1. Na2Ti2NbTe5 (space group #25), (021) surface: r²SCAN surface energy 0.44 J/m2
2. RbAgMoS4 (space group I-4), (100) surface: r²SCAN+rVV10 surface energy 0.21 J/m2
3. Cu2WS7 (space group Cm), (010) surface: r²SCAN+D4 surface energy 0.65 J/m2
4. HfTe (space group #109), (110) surface: r²SCAN surface energy 1.09 J/m2
5. Ni2FeSbO6 (space group #146), (01-12) surface: r²SCAN (remark: may be polar) surface energy 1.38 J/m2
6. Bi4As2Se3 (space group P-3m1), (0001) surface: r²SCAN+D4 surface energy 0.13 J/m2
7. Sc2O2Te (space group #194), (21-30) surface: r²SCAN+rVV10 surface energy 0.78 J/m2
8. Fe2CoNi (space group #123), (001) surface: r²SCAN surface energy 2.44 J/m2
9. Mn2P (space group #225), (110) surface: r²SCAN surface energy 1.40 J/m2
10. Nb2V3Ge (space group #166), (01-12) surface: PBEsol surface energy 2.61 J/m2
11. LiCa4AuSi2 (space group #140), (101) surface: r²SCAN surface energy 0.76 J/m2
12. Cs6MgSn8 (space group Pa-3), (100) surface: r²SCAN surface energy 0.18 J/m2
13. Mo(N3)2 (space group #164), (0001) surface: PBEsol surface energy 0.00 J/m2
14. Mo5O14Cl2 (space group #4), (001) surface: r²SCAN+rVV10 surface energy 0.10 J/m2
15. LaCo2 (space group #141), (100) surface: r²SCAN surface energy 1.41 J/m2
16. FeN (space group #131), (111) surface: r²SCAN surface energy 1.13 J/m2